Calculated properties

missing O atom near the interface of amorphous La₂O₃ with amorphous SiO₂, at a depth of 0.3 Å in amorphous SiO₂ from interface 1 by DFT-r2SCAN (remark: one site in one model; a metastable level in HSE06; the same calculation in HSE06 missed its lab check) → +2/+1 trap level above the valence band edge of amorphous La₂O₃ 1.99 eV, +1/0 trap level above the valence band edge of amorphous La₂O₃ 1.60 eV